First-principles data

We ran r2SCAN+rVV10 on rescaled rev-vdW-DF2 geometries on substitutional Cu at a lattice site 3.9 Å below the stepped Ru(101̄5) surface (remark: the same calculation in rev-vdW-DF2 missed its lab check on pure metals) and found that its substitutional formation energy E_form (Cu supplied by solid copper, Ru removed to solid ruthenium) is 0.83 eV.
When Mg in place of one Mo atom 4.0 Å below the stepped Mo(321) surface is calculated with BEEF-vdW on rescaled rev-vdW-DF2 geometries (remark: the same calculation in rev-vdW-DF2 missed its lab check on pure metals), the substitutional formation energy E_form (Mg supplied by solid magnesium, Mo removed to solid molybdenum) is 0.78 eV.
When Mg substituting for one Co atom at a depth of 0.9 Å in Co/Si-terminated CoSi(100) (structural relaxation displaces magnesium from the site) is calculated with r2SCAN+rVV10 on rescaled rev-vdW-DF2 geometries (remark: the same calculation in rev-vdW-DF2 missed its lab check on pure metals; the slab may have a lower magnetic state; the clean slab may be magnetic), the energy to replace one cobalt atom with magnesium, using solid magnesium and ferromagnetic solid cobalt as reservoirs is 0.46 eV.
When Mo substituting for one Ni atom at a depth of 3.3 Å in Ni/Si-terminated NiSi(010) (cell edges b₀ < a₀ < c₀) is calculated with rev-vdW-DF2 (remark: this method missed its lab check on pure metals), the energy to replace one nickel atom with molybdenum, using solid molybdenum and ferromagnetic solid nickel as reservoirs is 1.55 eV and the segregation energy E_seg with respect to the same type of site at a depth of 5.0 Å (negative if this site is favoured) is -0.15 eV.
When a single C-for-Ni substitution 4.2 Å under the mixed Al–Ni termination of NiAl(110) (structural relaxation displaces carbon from the site) is calculated with RPBE on rescaled rev-vdW-DF2 geometries (remark: the same calculation in rev-vdW-DF2 missed its lab check on pure metals), the substitution energy E_sub with μ_C = E(CH₄) − 2 E(H₂) in the gas phase and μ_Ni from FM bulk Ni is 4.92 eV.
When C in place of one Si atom in the top plane of the Si-terminated C49-TiSi2(021) surface (axes a < c < b) is calculated with RPBE on rescaled rev-vdW-DF2 geometries (remark: the same calculation in rev-vdW-DF2 missed its lab check on pure metals; the real surface would probably be partly covered by its own adatoms), the ΔE for host + CH₄(g) → host with C in place of one Si + 2 H₂(g) + Si(s) is 2.39 eV and the segregation energy E_seg with respect to the same type of site at a depth of 5.4 Å (negative if this site is favoured) is -0.89 eV.
When Br_Al in RuAl(100) (Al-terminated, top-plane site) is calculated with BEEF-vdW on rescaled rev-vdW-DF2 geometries (remark: the same calculation in rev-vdW-DF2 missed its lab check on pure metals; metastable, as the impurity lies over 1 eV lower away from the site), the formation energy of substitutional Br on the Al site relative to HBr(g) − 1/2 H₂(g) and Al(s) is 1.98 eV and the segregation energy E_seg with respect to the same type of site at a depth of 5.8 Å (negative if this site is favoured) is -2.77 eV.
When N-terminated ε-TaN(101̄1) with one Ta atom 0.9 Å below the surface replaced by Cu is calculated with rev-vdW-DF2 (remark: this method missed its lab check on pure metals), the substitutional formation energy E_form (Cu supplied by solid copper, Ta removed to solid tantalum) is 2.41 eV and the segregation energy E_seg with respect to the same type of site at a depth of 3.3 Å (negative if this site is favoured) is -1.31 eV.
When Ag on Cu's site in amorphous Cu50Ta50 (mean over sites) is calculated with PBEsol on r2SCAN geometries (remark: not checked against measurements; a learned potential made the glass; only 2 sites gave a value), the substitution energy relative to bulk Ag and bulk Cu is 0.79 eV.
We ran r2SCAN+rVV10 on rescaled rev-vdW-DF2 geometries on Si in place of one Al atom in the top plane of the Al/Ir-terminated IrAl(110) surface (remark: the same calculation in rev-vdW-DF2 missed its lab check on pure metals) and found that its substitutional formation energy E_form (Si supplied by solid silicon, Al removed to solid aluminum) is 0.42 eV and its segregation energy E_seg with respect to the same type of site at a depth of 4.4 Å (negative if this site is favoured) is -0.66 eV.
We ran BEEF-vdW on rescaled rev-vdW-DF2 geometries on Mg substituting for one Al atom at a depth of 4.7 Å in Al-terminated θ-CuAl₂(001) (remark: the same calculation in rev-vdW-DF2 missed its lab check on pure metals) and found that its substitutional formation energy E_form (Mg supplied by solid magnesium, Al removed to solid aluminum) is 0.05 eV.
When I_Si in TaSi₂(101̄2) (Si-terminated, top-plane site) (structural relaxation displaces iodine from the site) is calculated with BEEF-vdW on rescaled rev-vdW-DF2 geometries (remark: the same calculation in rev-vdW-DF2 missed its lab check on pure metals), the formation energy of substitutional I on the Si site relative to HI(g) − 1/2 H₂(g) and Si(s) is -0.94 eV and the segregation energy E_seg with respect to the same type of site at a depth of 4.2 Å (negative if this site is favoured) is -4.97 eV.
We ran BEEF-vdW on rescaled rev-vdW-DF2 geometries on Rh(110) with one Rh atom 4.0 Å below the surface replaced by B (structural relaxation displaces boron from the site) (remark: the same calculation in rev-vdW-DF2 missed its lab check on pure metals) and found that its substitution energy of B for Rh (B referenced to gas-phase BH₃ minus 3/2 H₂, Rh to solid Rh) is 0.05 eV and its segregation energy E_seg with respect to the same type of site at a depth of 5.2 Å (negative if this site is favoured) is 0.00 eV.
We ran RPBE on r2SCAN geometries on Mo on Ni's site in amorphous Ni60Nb40 (mean over sites) (remark: not checked against measurements; a learned potential made the glass; only 2 sites gave a value) and found that its substitution energy relative to bulk Mo and bulk Ni is 1.04 eV.
When Zn in place of one Al atom 4.0 Å below the Al-terminated Al3Ti(110) surface is calculated with RPBE on rescaled rev-vdW-DF2 geometries (remark: the same calculation in rev-vdW-DF2 missed its lab check on pure metals), the substitutional formation energy E_form (Zn supplied by solid zinc, Al removed to solid aluminum) is 0.55 eV.
When a single Sn-for-W substitution 5.1 Å under the terminating Si plane of tetragonal WSi₂(112) is calculated with rev-vdW-DF2 (remark: this method missed its lab check on pure metals), the substitution energy referenced to solid α-Sn and solid W is 4.42 eV.
We ran r2SCAN+rVV10 on rescaled rev-vdW-DF2 geometries on substitutional C at a top-layer Al site of the Al/Sc-terminated Al₃Sc(111) surface (structural relaxation displaces carbon from the site) (remark: the same calculation in rev-vdW-DF2 missed its lab check on pure metals; run without spin, though it may be magnetic) and found that its ΔE for host + CH₄(g) → host with C in place of one Al + 2 H₂(g) + Al(s) is 2.81 eV and its segregation energy E_seg with respect to the same type of site at a depth of 4.9 Å (negative if this site is favoured) is -0.74 eV.
We ran rev-vdW-DF2 on the Si-terminated IrSi(011) slab with C substituted at one Si site 1.5 Å below the surface (cell edges b₀ < a₀ < c₀) (remark: this method missed its lab check on pure metals) and found that its ΔE for host + CH₄(g) → host with C in place of one Si + 2 H₂(g) + Si(s) is 4.58 eV and its segregation energy E_seg with respect to the same type of site at a depth of 4.5 Å (negative if this site is favoured) is -0.39 eV.
We ran RPBE on rescaled rev-vdW-DF2 geometries on the Al-terminated Al₃Ta(110) slab with Mo substituted at one Al site 5.3 Å below the surface (remark: the same calculation in rev-vdW-DF2 missed its lab check on pure metals) and found that its substitutional formation energy E_form (Mo supplied by solid molybdenum, Al removed to solid aluminum) is 1.50 eV.
When S_Si in CoSi₂(111) (Si-terminated, top-plane site) is calculated with RPBE on rescaled rev-vdW-DF2 geometries (remark: the same calculation in rev-vdW-DF2 missed its lab check on pure metals; the thin clean slab is slightly more stable with its upper planes slid), the formation energy of substitutional S on the Si site relative to H₂S(g) − H₂(g) and Si(s) is -0.38 eV and the segregation energy E_seg with respect to the same type of site at a depth of 6.1 Å (negative if this site is favoured) is -1.80 eV.
When Pt substituting for one Al atom at a depth of 4.1 Å in Al/Co-terminated CoAl(110) is calculated with RPBE on rescaled rev-vdW-DF2 geometries (remark: the same calculation in rev-vdW-DF2 missed its lab check on pure metals; run without spin, though it may be magnetic), the substitutional formation energy E_form (Pt supplied by solid platinum, Al removed to solid aluminum) is 1.72 eV.
We ran r2SCAN+rVV10 on rescaled rev-vdW-DF2 geometries on RuSi(110) (CsCl prototype, Ru/Si termination) with Ti on one Si site 2.1 Å deep (remark: the same calculation in rev-vdW-DF2 missed its lab check on pure metals) and found that its substitutional formation energy E_form (Ti supplied by solid titanium, Si removed to solid silicon) is -1.23 eV and its segregation energy E_seg with respect to the same type of site at a depth of 4.2 Å (negative if this site is favoured) is -0.14 eV.
When a single W-for-Ni substitution 3.8 Å under the terminating Si plane of NiSi₂(111) is calculated with r2SCAN+rVV10 on rescaled rev-vdW-DF2 geometries (remark: the same calculation in rev-vdW-DF2 missed its lab check on pure metals), the energy to replace one nickel atom with tungsten, using solid tungsten and ferromagnetic solid nickel as reservoirs is 2.74 eV.
We ran r2SCAN+rVV10 on rescaled rev-vdW-DF2 geometries on S in place of one Nb atom 2.2 Å below the Nb(110) surface (remark: the same calculation in rev-vdW-DF2 missed its lab check on pure metals; a whole plane shifted sideways, so it may depend on the slab's size) and found that its formation energy of substitutional S on the Nb site relative to H₂S(g) − H₂(g) and Nb(s) is -0.58 eV and its segregation energy E_seg with respect to the same type of site at a depth of 4.6 Å (negative if this site is favoured) is 0.05 eV.
We ran BEEF-vdW on rescaled rev-vdW-DF2 geometries on ruthenium replacing one molybdenum atom 1.7 Å beneath the silicon-terminated (101̄1) face of hexagonal MoSi₂ (remark: the same calculation in rev-vdW-DF2 missed its lab check on pure metals) and found that its substitutional formation energy E_form (Ru supplied by solid ruthenium, Mo removed to solid molybdenum) is -0.10 eV and its segregation energy E_seg with respect to the same type of site at a depth of 4.6 Å (negative if this site is favoured) is -0.26 eV.
We ran BEEF-vdW on rescaled rev-vdW-DF2 geometries on a single W-for-Ti substitution 0.2 Å under the mixed Si–Ti termination of Ti₅Si₃(0001) (remark: the same calculation in rev-vdW-DF2 missed its lab check on pure metals) and found that its substitutional formation energy E_form (W supplied by solid tungsten, Ti removed to solid titanium) is 0.99 eV and its segregation energy E_seg with respect to the same type of site at a depth of 5.1 Å (negative if this site is favoured) is 0.01 eV.
We ran BEEF-vdW on rescaled rev-vdW-DF2 geometries on a single S-for-Ni substitution (site depth 4.4 Å) in Ni-terminated δ-Ni₂Si(100) (cell edges b₀ < a₀ < c₀) (remark: the same calculation in rev-vdW-DF2 missed its lab check on pure metals; the clean slab may be magnetic) and found that its substitution energy with S referenced to gas-phase H₂S minus H₂ and Ni to ferromagnetic bulk Ni is 3.08 eV.
When Cl in place of one Ir atom 2.2 Å below the stepped Ir(211) surface (Cl relaxes off the site) is calculated with r2SCAN+rVV10 on rescaled rev-vdW-DF2 geometries (remark: the same calculation in rev-vdW-DF2 missed its lab check on pure metals; metastable, as the impurity lies over 1 eV lower away from the site), the formation energy of substitutional Cl on the Ir site relative to HCl(g) − 1/2 H₂(g) and Ir(s) is 4.52 eV and the segregation energy E_seg with respect to the same type of site at a depth of 4.6 Å (negative if this site is favoured) is -0.64 eV.
When a single O-for-Rh substitution 2.3 Å under the mixed Al–Rh termination of RhAl(110) (structural relaxation displaces oxygen from the site) is calculated with RPBE on rescaled rev-vdW-DF2 geometries (remark: the same calculation in rev-vdW-DF2 missed its lab check on pure metals; metastable, as the impurity lies over 1 eV lower away from the site), the formation energy of substitutional O on the Rh site relative to H₂O(g) − H₂(g) and Rh(s) is 2.77 eV.
When Ni in place of one Cu atom in the top plane of the Cu(110) surface is calculated with RPBE on rescaled rev-vdW-DF2 geometries (remark: the same calculation in rev-vdW-DF2 missed its lab check on pure metals), the energy of substituting an atom from ferromagnetic solid nickel for copper, with the removed atom going to solid copper is 0.41 eV and the segregation energy E_seg with respect to the same type of site at a depth of 3.7 Å (negative if this site is favoured) is 0.44 eV.
We ran r2SCAN+rVV10 on rescaled rev-vdW-DF2 geometries on Cl in place of one Nb atom 3.3 Å below the Si-terminated NbSi2(10-12) surface (Cl relaxes off the site) (remark: the same calculation in rev-vdW-DF2 missed its lab check on pure metals; a host atom moved far off its site; metastable, as a structure with a displaced host atom lies lower) and found that its formation energy of substitutional Cl on the Nb site relative to HCl(g) − 1/2 H₂(g) and Nb(s) is 5.58 eV and its segregation energy E_seg with respect to the same type of site at a depth of 4.1 Å (negative if this site is favoured) is -0.48 eV.
When substitutional Y on the W site in amorphous WN (averaged over the different sites) is calculated with PBEsol on r2SCAN geometries (remark: not checked against measurements; a learned potential made the glass), the substitution energy relative to bulk Y and bulk W is -2.00 eV.